Simulation summary

With HISS, we obtain for a complex of one oxygen vacancy and added NH near the boundary between an amorphous SiO2 film and the underlying amorphous InGaZnO4 (atomistic model 2) (depth in a-InGaZnO4 = 0.5 Å, relative to interface 2) (remark: one site in one model; shallow levels aren't counted; the passivant doesn't stay bonded at the defect) a preferred charge state for a Fermi level at the valence band top of amorphous InGaZnO4 of 2 e and a stable charge q with the Fermi energy at the amorphous InGaZnO4 conduction-band edge of 0.00 e.